First-principles data

Crystal, Functional, Minimum adsorbate–surface O–Ru distance [Å], Minimum adsorbate–surface C–Ru distance [Å], Longest C–C bond in the adsorbed species [Å], Carbon–oxygen bond length in the adsorbate [Å]
cyclo[C(CH2CH3)(O)CHCCHCHCH] adsorbed on Ru(0001), rev-vdW-DF2, 1.98, 2.12, 1.55, 1.43